We ran optB86b-vdW on r²SCAN geometries on a beryllium-for-oxygen substitution in tetragonal IrO2 in P42/mnm, #136 (remark: not checked against measurements) and found that its defect formation energy of dissolved Be, chemical potentials set by bulk Be and O2 is 1.95 eV. We ran r²SCAN+rVV10 on rescaled r²SCAN geometries on the V_Nb–F complex in hexagonal NNb in P-6m2, #187 (relative to the vacancy-free host, F adjacent to 2 Nb and 4 N, HF as F source and H2 as by-product, pure Nb as reservoir for the removed Nb) (remark: not checked against measurements) and found that its energy of solution ΔE_sol (ZPE not included) is 4.26 eV and its impurity solution energy after r2SCAN zero-point correction is 4.23 eV. When one H2 molecule in GeSe2 (amorphous) (at the minimum-energy site of one simulation cell, centre 3.15 Å from the closest atom of the guest-free glass, closest contact H···Se = 3.05 Å) is calculated with r²SCAN on r²SCAN+rVV10 geometries (remark: not checked against measurements; a learned potential made the glass), the gas insertion energy E_ins (w.r.t. the free gas, negative for binding) is -0.02 eV. When a manganese-for-aluminum substitution in hexagonal AlCTa2 in P63/mmc, #194 is calculated with optB86b-vdW on r²SCAN geometries (remark: not checked against measurements), the dissolution energy of Mn with elemental bulk Mn and Al as reference states is 1.18 eV. When interstitial Cr in RhSi in Pnma is calculated with RPBE on r²SCAN geometries (remark: not checked against measurements), the dissolution energy of Cr, referenced to bulk Cr is 3.05 eV. We ran PBEsol on rescaled r²SCAN geometries on Br trapped at a vacancy of N in TaN in P-62m (Br next to 5 Ta and 6 N, including the vacancy's formation, Br taken from HBr with release of H2, removed N referred to the pure element) (remark: not checked against measurements) and found that its energy of solution ΔE_sol (ZPE not included) is 9.34 eV and its impurity solution energy after r2SCAN zero-point correction is 9.36 eV. We ran r²SCAN+rVV10 on rescaled r²SCAN geometries on the V_C–B complex in cubic CZr in Fm-3m, #225 (vacancy creation plus B insertion beside 6 Zr, B2H6 dissociating to supply B and give off H2, removed C at the pure element's chemical potential) (remark: not checked against measurements) and found that its energy of solution ΔE_sol (ZPE not included) is 1.32 eV and its impurity solution energy after r2SCAN zero-point correction is 0.98 eV. When a germanium-for-tantalum substitution in tetragonal N5Ta4 in I4/m, #87 (chemical potentials bounded by the elemental phases or spontaneous vacancy formation, competing compounds not considered) is calculated with PBEsol on r²SCAN geometries (remark: not checked against measurements), the heat of solution of bulk germanium at the Ta-rich limit is 4.58 eV and the heat of solution of bulk germanium at the N-rich limit is 1.74 eV.